{"formula": "C_Si at the (113) twin boundary in C54 TiSi2", "case": "substituting on the most compressed Si site, one solute atom per 0.72 nm², with a the shortest axis and c the longest", "xc": "DFT-r2SCAN", "remark": "not checked against measurements; the solute relaxes over 1 Å off that site", "segregation energy from substitutional solution in the TiSi2 bulk (negative when the solute is bound) [eV]": -1.63}